Computed values

Si dangling bond (backed by three O) with added F near the interface of SiO2 on Si(001) (model 4), 3.3 Å deep in a-SiO₂, measured from interface 1 by HISS (remark: one site in one model; its depth differs with its charge; the site was built around H, so may be tight; a lower structure may be missing; not checked against measurements) -> binding energy Eb with respect to a free F atom (EF at the Si VBM, Eb > 0 if bound) 6.11 eV, energy gained on binding a free fluorine atom when the Fermi level lies at silicon mid-gap 6.81 eV
nitrogen on oxygen's site with extra fluorine near the interface of amorphous SiO₂ on amorphous InGaZnO₄, model 2, 6.4 Å deep in a-InGaZnO₄, measured from interface 1 by hybrid DFT (HSE06) (remark: one site in one model; a nearby site is lower; a lower state of another sort isn't counted; includes a wider rearrangement of the stack; not checked against measurements) -> energy gain on capture of a free F atom (positive if bound) without change of the charge state +1 3.37 eV
Ga dangling bond (backed by three N) with added F near the interface of SiO2 on the polar faces of GaN, distance from interface 1 0.6 Å, within GaN, (0001) Ga-face in contact with SiO₂ by hybrid DFT (HSE06) (remark: one site in one model; the site was built around H, so may be tight; a lower structure may be missing; not checked against measurements) -> energy gain on capture of a free F atom (positive if bound) without change of the charge state 0 5.29 eV, F BE w.r.t. isolated atom (Fermi level at GaN VB maximum, positive = bound) 2.36 eV, energy cost of removing the bound F as a free atom with EF at mid-gap of GaN 3.96 eV, F removal energy referenced to the free atom at EF = Ev + Eg of GaN (positive if bound) 5.29 eV
substitutional N on an O site with added F near the amorphous Al₂O₃/amorphous InGaZnO₄ interface, 0.2 Å deep in a-InGaZnO₄, measured from interface 1 by HISS (remark: one site in one model; includes a wider rearrangement of the stack; not checked against measurements) -> energy gain on capture of a free F atom (positive if bound) without change of the charge state +2 3.52 eV, energy gain on capture of a free F atom (positive if bound) without change of the charge state +1 4.07 eV
silicon dangling bond (three carbon neighbors) with added fluorine near the interface between SiO₂ and the (11-20) face of 4H-SiC, 0.8 Å on the 4H-SiC side of interface 2 by hybrid DFT (HSE06) (remark: one site in one model; the site was built around H, so may be tight; a lower structure may be missing; not checked against measurements) -> energy gain on capture of a free F atom (positive if bound) without change of the charge state 0 5.85 eV, BE vs. free F atom (EF at 4H-SiC VB edge, positive = bound) 4.16 eV, F binding energy Eb (free-atom reference, positive if bound, EF at 4H-SiC midgap) 5.73 eV, F binding energy relative to the gas-phase atom (positive when bound, electron chemical potential at the 4H-SiC CBM) 5.66 eV
dangling-bond center Ga2In≡As• with added F near the interface of Al₂O₃-capped In₀.₅Ga₀.₅As(110), depth 1.0 Å in In₀.₅Ga₀.₅As, interface 2 = lower (110) In₀.₅Ga₀.₅As face meeting Al₂O₃ by hybrid DFT (HSE06) (remark: one site in one model; the site was built around H, so may be tight; a lower structure may be missing; the passivant doesn't stay bonded at the defect; the defect moves or rebonds away from this site; its depth differs with its charge; not checked against measurements) -> energy gain on capture of a free F atom (positive if bound) without change of the charge state -1 2.95 eV
an O vacancy with added F near the interface of amorphous HfO2 on amorphous In2O3, 1.0 Å into the amorphous HfO2 from interface 1 by HISS (remark: one site in one model; not checked against measurements) -> energy gain on capture of a free F atom (positive if bound) without change of the charge state +1 6.35 eV
oxygen-vacancy–fluorine complex near the interface of an amorphous HfO₂ film on amorphous InGaZn₄O₇, 0.2 Å deep in a-HfO₂, measured from interface 1 by DFT (r2SCAN) (remark: one site in one model; the defect moves or rebonds away from this site; a lower structure may be missing; not checked against measurements) -> Eb(F) at EF = EV of a-InGaZn₄O₇ (vs. free F atom, Eb > 0 means bound) 1.93 eV, energy released on binding a free F atom, with the Fermi level at mid-gap of amorphous InGaZn₄O₇ 2.59 eV, energy required to remove the F atom to a free atom, with the Fermi level at the CBM of amorphous InGaZn₄O₇ 3.25 eV